DFT results

Compound  System  Functional  Remark  Thermochemical reaction threshold ΔE(0 K) [eV]
the gas-phase dissociative ionization e⁻ + SnF3(OH) → SnF3⁺ + OH + 2 e⁻  -  CCSD(T)//ωB97X-D3(BJ)  not checked against measurements  13.87
dissociative attachment of a free electron to BBr2(SH) (gas phase, products BBr(SH)⁻ and Br)  -  B2GP-PLYP-D3(BJ)//ωB97X-D3(BJ)  not checked against measurements  3.03
the gas-phase dissociative electron attachment e⁻ + InCl(NMe2)2 → InCl(NMe2) + NMe2⁻  -  r2SCAN-D4//ωB97X-D3(BJ)  not checked against measurements  1.44
the gas-phase dissociative ionization e⁻ + NHSiMe3 → (CH3)2SiNH⁺ + CH3 + 2 e⁻  parent molecule: trimethylsilylaminyl radical  ωB97M-V//ωB97X-D3(BJ)  not checked against measurements  10.04
gas-phase dissociative electron attachment e⁻ + InH2(SiMe3) → InH2 + SiMe3⁻  -  r2SCAN-D4//ωB97X-D3(BJ)  not checked against measurements  1.77
gas-phase dissociative electron attachment e⁻ + IrMe(CO)4 → Ir(CO)4 + CH3⁻  -  PBE0-D3(BJ)//ωB97X-D3(BJ)  not checked against measurements  2.28
gas-phase dissociative electron attachment e⁻ + SnCl2(NEtMe) → SnCl2⁻ + NEtMe  -  r2SCAN-D4//ωB97X-D3(BJ)  not checked against measurements  -0.57
gas-phase dissociative ionization e⁻ + ZrCpBr2 → ZrBr2⁺ + Cp + 2 e⁻  -  ωB97M-V//ωB97X-D3(BJ)  not checked against measurements  11.96
gas-phase dissociative electron attachment e⁻ + NiCp(OH) → Ni(OH)⁻ + Cp  -  r2SCAN-D4//ωB97X-D3(BJ)  not checked against measurements; a ground state's spin is unsure  2.50
the gas-phase dissociative ionization e⁻ + Pd(allyl)H → Pd(allyl)⁺ + H + 2 e⁻  -  r2SCAN-D4//ωB97X-D3(BJ)  not checked against measurements  9.22
gas-phase ion-pair dissociation e⁻ + SiCl3(NH2) → SiCl2(NH2)⁺ + Cl⁻ + e⁻  -  B2GP-PLYP-D3(BJ)//ωB97X-D3(BJ)  not checked against measurements  8.13
gas-phase DI channel e⁻ + TaOCl → 2e⁻ + TaCl⁺ + O  -  B2GP-PLYP-D3(BJ)//ωB97X-D3(BJ)  not checked against measurements; a ground state's spin is unsure; lacks the spin-orbit correction  15.48
the gas-phase dissociative electron attachment e⁻ + GaCl2(NMe2) → GaCl2 + NMe2⁻  -  PBE0-D3(BJ)//ωB97X-D3(BJ)  not checked against measurements  2.60
gas-phase dissociative electron attachment e⁻ + BCl2(NHtBu) → BCl2 + NHtBu⁻  -  B2GP-PLYP-D3(BJ)//ωB97X-D3(BJ)  not checked against measurements  4.82
reaction P(NH2)(g) + e⁻ → P⁺(g) + NH2⁻(g) + e⁻  -  PBE0-D3(BJ)//ωB97X-D3(BJ)  not checked against measurements; a ground state's spin is unsure  13.17
formation of Cl⁻ and neutral AlCl2(thf) by DEA to AlCl3(thf) in the gas phase  thf: tetrahydrofuran  ωB97M-V//ωB97X-D3(BJ)  not checked against measurements  1.91
the gas-phase dissociative ionization e⁻ + Ge(SiCl3)Cl3 → Ge(SiCl3)Cl2⁺ + Cl + 2 e⁻  -  ωB97M-V//ωB97X-D3(BJ)  not checked against measurements  11.55
the gas-phase dissociative ionization e⁻ + NH2I → NHI + H⁺ + 2 e⁻  -  PBE0-D3(BJ)//ωB97X-D3(BJ)  not checked against measurements  17.52
dissociative electron ionisation of an isolated MgI molecule into Mg⁺, neutral I and 2 outgoing electrons  -  ωB97M-V//ωB97X-D3(BJ)  not checked against measurements  9.37
the gas-phase dissociative ionization e⁻ + CF3CH2CHF2 → CHF2CH2 + CF3⁺ + 2 e⁻  parent molecule: 1,1,1,3,3-pentafluoropropane  B2GP-PLYP-D3(BJ)//ωB97X-D3(BJ)  this method's mean absolute error is over its lab check's limit  13.20
gas-phase DI channel e⁻ + NbO2F → 2e⁻ + NbOF⁺ + O  -  ωB97M-V//ωB97X-D3(BJ)  not checked against measurements  14.60
dissociative electron attachment to gas-phase SbOF2 yielding F⁻ and SbOF  -  r2SCAN-D4//ωB97X-D3(BJ)  not checked against measurements  -0.15
gas-phase dissociative ionization e⁻ + TeCl(OEt) → TeCl⁺ + OEt + 2 e⁻  -  CCSD(T)//ωB97X-D3(BJ)  not checked against measurements; a structure keeps a stray imaginary mode  11.17
gas-phase dissociative electron attachment e⁻ + GeH2(OMe) → GeH2 + OCH3⁻  -  B2GP-PLYP-D3(BJ)//ωB97X-D3(BJ)  not checked against measurements  1.20